Simulation summary

| Formula | Symmetry | Case | Functional | Remark | Result |
|---|---|---|---|---|---|
| single Ti-for-Si substitution 0.6 Å under the mixed Co–Si termination of CoSi(100) | - | - | RPBE on rescaled rev-vdW-DF2 geometries | the same calculation in rev-vdW-DF2 missed its lab check on pure metals | segregation energy (from the like site 4.4 Å deep, negative if this site is favored) -0.20 eV |
| GaAs | F-43m | selenium on an arsenic site at an antiphase domain boundary lying on (110), after sliding sideways from the ideal structure, charge +1 | r2SCAN (VASP) | not checked against measurements | segregation energy (on the site nearest the fault plane, negative if bound) 0.387 eV; segregation energy (on the lowest site near the fault, negative if bound) -0.042 eV |
| Rh | Fm-3m | substitutional La solute on the Rh site at a coherent (111) twin boundary | RPBE on r2SCAN geometries | not checked against measurements | segregation energy (on the site nearest the fault plane, negative if bound) -0.035 eV; segregation energy (on the lowest site near the fault, negative if bound) -0.131 eV |
| substitutional F on the Ta site 0.6 Å below the N-terminated ε-TaN(10-11) surface | - | F relaxes off the site | BEEF-vdW on rescaled rev-vdW-DF2 geometries | the same calculation in rev-vdW-DF2 missed its lab check on pure metals; metastable, as the impurity lies over 1 eV lower away from the site; reference state: metastable, as a structure with a displaced host atom lies lower | segregation energy (from the like site 3.7 Å deep, negative if this site is favored) -3.51 eV |
| SiC | P63mc | Ge on C's site at the triple Shockley stacking fault (5,3) on (0001), 4H polytype, Zhdanov numbers counted towards the Si face, charge 0 | HSE06 on r2SCAN geometries (VASP) | not checked against measurements | segregation energy (on the site nearest the fault plane, negative if bound, from the bulk's cubic site) 0.007 eV; segregation energy (on the lowest site near the fault, negative if bound, from the bulk's cubic site) 0.001 eV |
| single Sb-for-Si substitution 3.1 Å beneath the terminating Ni layer of δ-Ni2Si(100) | - | axes b < a < c | RPBE on rescaled rev-vdW-DF2 geometries | the same calculation in rev-vdW-DF2 missed its lab check on pure metals | segregation energy (from the like site 3.5 Å deep, negative if this site is favored) -0.01 eV |
| AlN | P63mc | gallium on an aluminum site at an I1-type (0001) stacking fault, charge 0 | HSE06 on r2SCAN geometries | not checked against measurements | segregation energy (on the site nearest the fault plane, negative if bound) -0.023 eV; segregation energy (on the lowest site near the fault, negative if bound) -0.055 eV |
| AlAs | F-43m | antimony on an aluminum site at an antiphase domain boundary lying on (110), after sliding sideways from the ideal structure, charge 0 | HSE06 on r2SCAN geometries | not checked against measurements; the reference site may not be converged | segregation energy (on the site nearest the fault plane, negative if bound) -1.034 eV |
| Ru | P63/mmc | Ag replacing Ru at the peak of the γ-surface path for a 1/3[-12-10] displacement on (10-10) | RPBE on r2SCAN geometries | not checked against measurements; the reference site may not be converged | segregation energy (on the site nearest the fault plane, negative if bound) -0.562 eV |
| Ir | Fm-3m | Pd replacing Ir at the peak of the γ-surface path for a 1/6[11-2] displacement on (111) | r2SCAN meta-GGA | not checked against measurements | segregation energy (on the site nearest the fault plane, negative if bound) -0.219 eV; change in the fault energy per 1% of sites (estimated for a dilute random solution) -7.1 mJ/m² |
| CdTe | F-43m | vacant Te site at the coherent twin boundary lying on the (111) plane, a rotation twin, charge 0 | r2SCAN meta-GGA | not checked against measurements; the reference site may not be converged | segregation energy (on the site nearest the fault plane, negative if bound) -0.003 eV |
| GaN | F-43m | As on N's site at the intrinsic stacking fault on (111), charge 0 | r2SCAN meta-GGA | not checked against measurements | segregation energy (on the site nearest the fault plane, negative if bound) 0.095 eV; segregation energy (on the lowest site near the fault, negative if bound) -0.011 eV; change in the fault energy per 1% of sites (estimated for a dilute random solution) 2.5 mJ/m² |
| O_Al defect in the topmost plane of the Al-terminated (100) surface of NiAl | - | O relaxes off the site | r2SCAN+rVV10 on rescaled rev-vdW-DF2 geometries | the same calculation in rev-vdW-DF2 missed its lab check on pure metals; metastable, as the impurity lies over 1 eV lower away from the site | segregation energy (from the like site 5.7 Å deep, negative if this site is favored) -2.66 eV |
| Mo | Im-3m | Fe replacing Mo at the peak of the γ-surface path for a 1/2[1-11] displacement on (110) | r2SCAN meta-GGA | not checked against measurements | segregation energy (on the site nearest the fault plane, negative if bound) -0.393 eV; change in the fault energy per 1% of sites (estimated for a dilute random solution) -18.3 mJ/m² |
| RuAl | Pm-3m | Pt on Al's site at the antiphase boundary on (112), with a shift of 1/2[11-1], after sliding sideways from the ideal structure | r2SCAN meta-GGA | not checked against measurements; may be too low, as whole planes slid | segregation energy (on the site nearest the fault plane, negative if bound) -1.199 eV |
| Al3Sc | Pm-3m | Mg substituting for Sc at the (111) superlattice intrinsic stacking fault (SISF), with a shift of 1/3[-1-12] | RPBE on r2SCAN geometries | not checked against measurements | segregation energy (on the site nearest the fault plane, negative if bound) -0.247 eV |
| InAs | F-43m | substitutional N solute on the As site at a coherent (111) twin boundary, a rotation twin, charge 0 | r2SCAN meta-GGA | not checked against measurements | segregation energy (on the site nearest the fault plane, negative if bound) -0.006 eV; change in the fault energy per 1% of sites (estimated for a dilute random solution) -0.3 mJ/m² |
| Au | Fm-3m | substitutional Ag on the Au site at the (111) intrinsic stacking fault | RPBE on rescaled r2SCAN geometries (VASP) | not checked against measurements | segregation energy (on the site nearest the fault plane, negative if bound) 0.000 eV; segregation energy (on the lowest site near the fault, negative if bound) -0.001 eV |
| single O-for-Ti substitution 0.2 Å under the mixed Si–Ti termination of Ti5Si3(0001) | - | O relaxes off the site | RPBE on rescaled rev-vdW-DF2 geometries | the same calculation in rev-vdW-DF2 missed its lab check on pure metals; reference state: metastable, as the impurity lies lower away from the site | segregation energy (from the like site 5.1 Å deep, negative if this site is favored) -1.58 eV |
| GaP | F-43m | Ca on Ga's site at the antiphase boundary on (110), after sliding sideways from the ideal structure, charge -1 | PBEsol on rescaled r2SCAN geometries (VASP) | not checked against measurements; the reference site may not be converged | segregation energy (on the site nearest the fault plane, negative if bound) 0.074 eV; segregation energy (on the lowest site near the fault, negative if bound) -0.344 eV |
| Ge | Fd-3m | B_Ge at the (111) extrinsic stacking fault, charge -1 | PBEsol on rescaled r2SCAN geometries (VASP) | not checked against measurements | segregation energy (on the site nearest the fault plane, negative if bound) 0.021 eV; segregation energy (on the lowest site near the fault, negative if bound) 0.017 eV |
| Al | Fm-3m | substitutional Pd solute on the Al site at a coherent (111) twin boundary | PBEsol on rescaled r2SCAN geometries (VASP) | not checked against measurements | segregation energy (on the site nearest the fault plane, negative if bound) 0.017 eV; segregation energy (on the lowest site near the fault, negative if bound) -0.021 eV |
| Cu | Fm-3m | substitutional Ru solute on the Cu site at a coherent (111) twin boundary | RPBE on r2SCAN geometries | not checked against measurements | segregation energy (on the site nearest the fault plane, negative if bound) 0.030 eV; segregation energy (on the lowest site near the fault, negative if bound) -0.007 eV |
| AlP | F-43m | substitutional Sn on the P site at the (111) intrinsic stacking fault, charge -1 | HSE06 on r2SCAN geometries (VASP) | not checked against measurements; uncertain by about 0.005 eV from the potential step across the fault | segregation energy (on the site nearest the fault plane, negative if bound, from the side of the polar fault on which the guest's energy is lower) -0.013 eV; segregation energy (on the lowest site near the fault, negative if bound, from the side of the polar fault on which the guest's energy is lower) -0.018 eV |
| W | Im-3m | substitutional Sb solute on the W site at a coherent (112) twin boundary | r2SCAN meta-GGA | not checked against measurements | segregation energy (on the site nearest the fault plane, negative if bound) -0.323 eV; segregation energy (on the lowest site near the fault, negative if bound) -0.485 eV |
| Ag | Fm-3m | Zn replacing Ag at the peak of the γ-surface path for a 1/6[11-2] displacement on (111) | RPBE on r2SCAN geometries | not checked against measurements | segregation energy (on the site nearest the fault plane, negative if bound) -0.007 eV |
| Si | Fd-3m | substitutional Bi on the Si site at the (111) intrinsic stacking fault, charge 0, with its carrier, as in a heavily doped crystal | r2SCAN (VASP) | not checked against measurements | segregation energy (on the site nearest the fault plane, negative if bound) -0.114 eV |
| Nb | Im-3m | Zn replacing Nb at the peak of the γ-surface path for a 1/2[1-11] displacement on (110) | RPBE on r2SCAN geometries | not checked against measurements | segregation energy (on the site nearest the fault plane, negative if bound) -0.030 eV |
| single B-for-Ti substitution 4.2 Å deep in the Si-terminated C49-TiSi2(021) slab | - | axes a < c < b, B relaxes off the site | r2SCAN+rVV10 on rescaled rev-vdW-DF2 geometries | the same calculation in rev-vdW-DF2 missed its lab check on pure metals; the real surface would probably be partly covered by its own adatoms; metastable, as a structure with a displaced host atom lies lower; reference state: a host atom moved far off its site | segregation energy (from the like site 4.5 Å deep, negative if this site is favored) 0.31 eV |
| Br substituting for one Si atom at a depth of 1.5 Å in Si-terminated IrSi(011) | - | axes b < a < c | r2SCAN+rVV10 on rescaled rev-vdW-DF2 geometries | the same calculation in rev-vdW-DF2 missed its lab check on pure metals; metastable, as the impurity lies over 1 eV lower away from the site; reference state: a whole plane shifted sideways, so it may depend on the slab's size | segregation energy (from the like site 4.5 Å deep, negative if this site is favored) 0.04 eV |
| AlSb | F-43m | Y on Al's site at the intrinsic stacking fault on (111), charge 0 | PBEsol on rescaled r2SCAN geometries (VASP) | not checked against measurements | segregation energy (on the site nearest the fault plane, negative if bound) -0.121 eV |
| BN | F-43m | N vacancy at the (111) intrinsic stacking fault, charge +1 | r2SCAN meta-GGA | not checked against measurements | segregation energy (on the site nearest the fault plane, negative if bound, from the side of the polar fault on which the guest's energy is lower) 0.226 eV; segregation energy (on the lowest site near the fault, negative if bound, from the side of the polar fault on which the guest's energy is lower) 0.044 eV |